First-principles data

transition-state theory on ωB97M-V//r2SCAN+rVV10 gives the reaction N-H* + Hf(MeCp)2Me(OMe) → N-Hf(MeCp)2(OMe)* + CH4 (Hf(MeCp)2Me(OMe) = methoxo(methyl)bis(methylcyclopentadienyl)hafnium) on NH₂- and H-passivated Si(100)-(2×1) with one of each on every dimer and the NH₂ groups lined up on a single side of the row (1.18 nm² cell, gas at 10 Pa) (remark: r2SCAN+rVV10 missed its lab check on sticking probabilities; crowded by its periodic images) a log10 of the net rate per site in s⁻¹, ignoring competing reactions (150 °C) of -7.5, a log10 of the net rate per site in s⁻¹, ignoring competing reactions (250 °C) of -6.8, a log10 of the net rate per site in s⁻¹, ignoring competing reactions (350 °C) of -6.4 and a log10 of the net rate per site in s⁻¹, ignoring competing reactions (450 °C) of -6.1. transition-state theory on r2SCAN+rVV10 gives the reaction MoO2(acac)2 → MoO2(acac)* + acac* (MoO2(acac)2 = bis(acetylacetonato)dioxomolybdenum) on clean (100) surface of TiN (1.78 nm² cell, gas at 10 Pa) (remark: this method missed its lab check on sticking probabilities; a higher saddle may lie on the way; crowded by its periodic images; the adsorbed molecule has a nearly broken bond; the product can fall back, so it assumes a further step that takes 1 s; the saddle may be that of another motion) a log10 of the net rate per site in s⁻¹, ignoring competing reactions (150 °C) of -5.1, a log10 of the net rate per site in s⁻¹, ignoring competing reactions (250 °C) of -4.0, a log10 of the net rate per site in s⁻¹, ignoring competing reactions (350 °C) of -3.3 and a log10 of the net rate per site in s⁻¹, ignoring competing reactions (450 °C) of -2.8. r2SCAN+rVV10 gives the reaction N-H* + Ir(acac)3 → N-Ir(acac)2* + Hacac (Ir(acac)3 = tris(acetylacetonato)iridium) on a-Si₃N₄ surface bearing 4.3 NH₂ groups and 4.3 NH groups per nm² (2.33 nm² cell) (remark: its edge-sharing tetrahedra may be unusually reactive; one patch of a glass that a learned potential made; the slab has a lower form) a length of the new Ir-N bond in the product of 1.92 Å. r2SCAN+rVV10 predicts that the reaction MoCl5 → MoCl4* + Cl* at a full inhibitor layer of CF3C2H4SH (bound by CF3C2H4SH → C3H4SF3* + ½ H2; 6.1 per nm²) on clean (110) facet of W (1.48 nm² cell) (remark: not checked against measurements; an inhibitor lifts off the surface, over an unknown barrier; includes a rearrangement of the surface; the inhibitors move aside, over an unknown barrier; the top may be a constrained point on the way into the layer) has a transition-state energy (relative to the separated reactants) of 3.26 eV and a shift of the transition-state energy by the inhibitor (inhibited less uninhibited surface, each at its best site) of 10.02 eV.